Calculated properties

1. B4 Os1 Yb1 (Pbam): r²SCAN mean Bader charge on ytterbium atoms 1.55 e, mean Bader charge on osmium atoms -0.01 e, mean Bader charge on boron atoms -0.39 e
2. Hf1 Si1 Ta2 (Cmcm): r²SCAN mean Bader charge on hafnium atoms 1.30 e, mean Bader charge on tantalum atoms 0.20 e, mean Bader charge on silicon atoms -1.70 e
3. calcium metasilicate (CaSiO3) (C2/m): r²SCAN mean Bader charge on calcium atoms 1.64 e, mean Bader charge on silicon atoms 3.31 e, mean Bader charge on oxygen atoms -1.65 e
4. UI4Br (P-1): r²SCAN+rVV10 mean Bader charge on uranium atoms 2.02 e, mean Bader charge on iodine atoms -0.39 e, mean Bader charge on bromine atoms -0.47 e
5. Ag3 S2 Se2 V1 (Cmm2): r²SCAN+rVV10 mean Bader charge on silver atoms 0.37 e, mean Bader charge on vanadium atoms 1.47 e, mean Bader charge on selenium atoms -0.57 e, mean Bader charge on sulfur atoms -0.71 e
6. Ni4 Pt3 V2 (C2/m): r²SCAN mean Bader charge on vanadium atoms 1.30 e, mean Bader charge on nickel atoms -0.04 e, mean Bader charge on platinum atoms -0.81 e
7. Np1 Si1 (Cmcm): r²SCAN mean Bader charge on neptunium atoms 1.10 e, mean Bader charge on silicon atoms -1.10 e
8. ordered scheelite-type bismuth iron molybdate: r²SCAN+U mean Bader charge on bismuth atoms 2.07 e, mean Bader charge on iron atoms 1.88 e, mean Bader charge on molybdenum atoms 2.78 e, mean Bader charge on oxygen atoms -1.14 e
9. Ag2 Ba3 P4 (C2/m): r²SCAN+rVV10 mean Bader charge on barium atoms 1.27 e, mean Bader charge on silver atoms -0.18 e, mean Bader charge on phosphorus atoms -0.86 e
10. K3Eu(PO4)2 (P21/m): r²SCAN mean Bader charge on potassium atoms 0.87 e, mean Bader charge on europium atoms 2.20 e, mean Bader charge on phosphorus atoms 3.85 e, mean Bader charge on oxygen atoms -1.56 e
11. Na2 Se6 U1 Zr2 (C2/m): r²SCAN+rVV10 mean Bader charge on sodium atoms 0.86 e, mean Bader charge on uranium atoms 1.83 e, mean Bader charge on zirconium atoms 1.92 e, mean Bader charge on selenium atoms -1.23 e
12. Ti2Fe4Al3 (P-3m1): r²SCAN mean Bader charge on titanium atoms 1.29 e, mean Bader charge on iron atoms -1.62 e, mean Bader charge on aluminum atoms 1.30 e
13. Ag4BeF6 (Cc): r²SCAN mean Bader charge on silver atoms 0.75 e, mean Bader charge on beryllium atoms 1.78 e, mean Bader charge on fluorine atoms -0.80 e
14. As2 Co3 Zr1 (C2/m): r²SCAN mean Bader charge on zirconium atoms 1.69 e, mean Bader charge on cobalt atoms -0.09 e, mean Bader charge on arsenic atoms -0.72 e
15. BiGa2AlO6 (C2/c): r²SCAN mean Bader charge on bismuth atoms 2.02 e, mean Bader charge on gallium atoms 1.96 e, mean Bader charge on aluminum atoms 2.57 e, mean Bader charge on oxygen atoms -1.42 e
16. Cl2 O7 Sm2 Ta2 (C2/m): r²SCAN mean Bader charge on samarium atoms 2.22 e, mean Bader charge on tantalum atoms 3.03 e, mean Bader charge on oxygen atoms -1.29 e, mean Bader charge on chlorine atoms -0.75 e
17. La1 Rh1 Te1 (F-43m): r²SCAN+rVV10 mean Bader charge on lanthanum atoms 1.45 e, mean Bader charge on rhodium atoms -0.76 e, mean Bader charge on tellurium atoms -0.69 e
18. Ge4 Ta1 Zr5 (P4/m): r²SCAN mean Bader charge on zirconium atoms 1.21 e, mean Bader charge on tantalum atoms 0.18 e, mean Bader charge on germanium atoms -1.56 e
19. Cs2AgGdBr6 (Fm-3m): r²SCAN+rVV10 mean Bader charge on cesium atoms 0.87 e, mean Bader charge on silver atoms 0.56 e, mean Bader charge on gadolinium atoms 1.97 e, mean Bader charge on bromine atoms -0.71 e
20. VP4 (C2/c): r²SCAN mean Bader charge on vanadium atoms 1.19 e, mean Bader charge on phosphorus atoms -0.30 e
21. Co1 Er2 Ge2 (C2/m): r²SCAN mean Bader charge on erbium atoms 1.52 e, mean Bader charge on cobalt atoms -0.70 e, mean Bader charge on germanium atoms -1.16 e
22. La2Cu2Zn (Cmmm): r²SCAN mean Bader charge on lanthanum atoms 1.27 e, mean Bader charge on copper atoms -0.79 e, mean Bader charge on zinc atoms -0.96 e
23. F5 Fr2 O1 Rb1 Zr1 (I4mm): r²SCAN mean Bader charge on francium atoms 0.93 e, mean Bader charge on rubidium atoms 0.89 e, mean Bader charge on zirconium atoms 2.71 e, mean Bader charge on oxygen atoms -1.30 e, mean Bader charge on fluorine atoms -0.83 e
24. Nb1 W1 Zr1 (Imma): r²SCAN mean Bader charge on zirconium atoms 1.35 e, mean Bader charge on niobium atoms -0.05 e, mean Bader charge on tungsten atoms -1.30 e